Computed values

According to rev-vdW-DF2//r2SCAN+rVV10, the reaction O(surface) + 2 HBr(g) → 2 Br(surface) + H2O(g) on initially bare monoclinic WO3(001), after replacing 2.8 O per nm² by 2 Br each (1.08 nm² cell) (remark: not checked against measurements) has a mean reaction energy between zero coverage and this coverage of -0.64 eV and an incremental reaction energy, averaged from 1.8 per nm² up to this coverage of -0.70 eV.